Computed values

[r2SCAN+rVV10] unsupported (011) nanosheet comprising 6 cationic layers of orthorhombic Pca21-HfO₂, polar axis c, bare (remark: this method missed its lab check; it may have no barrier to the lower form; only metastable): relative change in interlayer spacing from the bulk value for cation layers 1 and 2 (layer 1 at the positive face of the polarisation) = -3.9 %, relative change in interlayer spacing from the bulk value for cation layers 2 and 3 (layer 1 at the positive face of the polarisation) = 3.3 %, relative change in interlayer spacing from the bulk value for cation layers 3 and 4 (layer 1 at the positive face of the polarisation) = -5.6 %, relative change in interlayer spacing from the bulk value for cation layers 4 and 5 (layer 1 at the positive face of the polarisation) = 11.4 %, relative change in interlayer spacing from the bulk value for cation layers 5 and 6 (layer 1 at the positive face of the polarisation) = -16.7 %
[r2SCAN+rVV10] unsupported 6-cation-layer ZrO₂ (011) slab cleaved from the monoclinic P21/c phase, bare (remark: this method missed its lab check): expansion (+) or contraction (−) of the 1–2 cation layer spacing relative to bulk (numbering starts at the outermost layer, both faces averaged) = -17.9 %, expansion (+) or contraction (−) of the 2–3 cation layer spacing relative to bulk (numbering starts at the outermost layer, both faces averaged) = 6.9 %, expansion (+) or contraction (−) of the 3–4 cation layer spacing relative to bulk (numbering starts at the outermost layer, both faces averaged) = -5.9 %
[r2SCAN+rVV10] unsupported (101) nanosheet comprising 8 cationic layers of orthorhombic Pca21-Hf₀.₅Zr₀.₅O₂, polar axis c, Hf and Zr in alternate planes, 1×2 cell, with 1 × (F⁻ added on the positive face and O replaced by F on the negative face) per 74 Å² cell (remark: not checked against measurements): relative change in interlayer spacing from the bulk value for cation layers 1 and 2 (layer 1 at the positive face of the polarisation) = -23.0 %, relative change in interlayer spacing from the bulk value for cation layers 2 and 3 (layer 1 at the positive face of the polarisation) = 9.5 %, relative change in interlayer spacing from the bulk value for cation layers 3 and 4 (layer 1 at the positive face of the polarisation) = -2.6 %, relative change in interlayer spacing from the bulk value for cation layers 4 and 5 (layer 1 at the positive face of the polarisation) = 1.6 %, relative change in interlayer spacing from the bulk value for cation layers 5 and 6 (layer 1 at the positive face of the polarisation) = -0.9 %, relative change in interlayer spacing from the bulk value for cation layers 6 and 7 (layer 1 at the positive face of the polarisation) = 6.0 %